Calculated properties

KAs2 (C2/m), substitutional Cs impurity at the K site (CsK), 1 in 12
functional: HSE06
calculated largest spacing between adjacent energy levels near the Fermi level: 1.053 eV
calculated energy of the lowest unoccupied state relative to the highest occupied state: 1.053 eV

Ga3Al4P7 (Imm2), Zn substituting for Al (site 1 of 2), 1 in 8
functional: r²SCAN
calculated largest spacing between adjacent energy levels near the Fermi level: 1.748 eV
calculated energy of the lowest unoccupied state relative to the highest occupied state: 0.000 eV

Ga2ZnY (P4/mmm), substitutional Lu impurity at the Y site (LuY), 1 in 8
functional: HSE06
substitution energy E_sub: 0.19 eV

Zn8Rh (110) (I4/mmm), 11.5 Å film
functional: LDA
remark: doubtful: it includes the strain energy of another functional's geometry
surface energy per unit area: 1.50 J/m2

Na2HSI (P21/m), neutral I vacancy, 40-atom cell
functional: r²SCAN
M_tot per cell: 1 μ_B
maximum local spin moment: 0.019 μ_B

Ga2BP3 (Cm)
functional: GW (G0W0 from r²SCAN)
calculated largest spacing between adjacent energy levels near the Fermi level: 1.490 eV
calculated energy of the lowest unoccupied state relative to the highest occupied state: 1.490 eV

trirutile WCr2O6 (100), 9.1 Å film
functional: BEEF-vdW
remark: not the ground state
E_vac − E_CBM: 5.78 eV

Ba2CPNBr2 (Cm)
functional: PET-MAD-S 1.6 (machine-learned potential)
remark: doubtful: it relaxed to a cell whose proportions differ from the given one's by over 8%
G_VRH: 5.87 GPa
E_VRH: 16.37 GPa
highest Gamma-point phonon wavenumber of the calculated cell: 1892 1/cm
ΔH_mix relative to Ba2CN2Br2 (C2/m) and Ba2CP2Br2 (C2/m): 3.302 meV per atom
Hill-averaged Poisson ratio: 0.394
longitudinal acoustic velocity (polycrystalline average): 2.985 km/s

Sn2Co3Ti2 (R3m)
functional: PBEsol+DMFT
largest lasting magnetic moment of any d shell in the paramagnetic regime: 0.670 μ_B
highest instantaneous on-site magnetic moment of the d electrons: 1.626 μ_B

RhY3Si3 (P-1)
functional: r²SCAN+SOC
electronic density of states near the Fermi level (within about 0.4 eV): 0.548 states/eV per atom

MoO2Cl2 (Cc), 2D slab, 1 layer
functional: LDA
ionization energy: 7.90 eV

Cs5HF4 (110) (I4/m), 13.4 Å film
functional: optPBE-vdW
calculated energy band gap: 1.88 eV

SnAu8 (I4/mmm)
functional: PET-OMAD-S (machine-learned potential)
E_form: -0.02 eV atom⁻¹

GaB2As2Sb (100) (Imm2), 7.1 Å film
functional: mBEEF
remark: doubtful: it includes the strain energy of another functional's geometry
surface energy per unit area: 0.65 J/m2

Zn2SrF6 (P-31m), neutral Zn vacancy (VZn), 27-atom cell
functional: LDA
M_tot per cell: 2 μ_B
maximum local spin moment: 0.172 μ_B

AuPd3Ca2Si4 (P-4m2), neutral antisite Pd on the Ca sublattice (PdCa), 30-atom cell
functional: HSE06
electronic density of states near the Fermi level (within about 0.4 eV): 0.355 states/eV per atom